DFT results

r²SCAN+rVV10 predicts that C4H4O2 in P-1 has a ratio of bulk to shear moduli (K/G) of 2.38, a longitudinal acoustic velocity of 3.78 km/s, a shear wave velocity of 1.96 km/s, a Debye sound velocity vD of 2.20 km/s, a Debye temperature (ΘD) of 308 K and a minimum lattice contribution to the thermal conductivity of 0.95 W m-1 K-1.